Compound & Space group & Theory & E$_g$^dir (QSGW) [eV] \\
\hline
RhBO3 & R-3c & QSGW & 4.09 \\
AlAuSe$_2$ & R$\bar{3}$m, rhombohedral & QSGW & 3.32 \\
IrKTe$_2$ & R$\bar{3}$m, rhombohedral & QSGW & 1.83 \\
PdAsP & C2, monoclinic & QSGW & 1.15 \\
NaCaAlH6 & F-43m & QSGW & 5.47 \\
Li4ZnO3 & I-4m2 & QSGW & 7.63 \\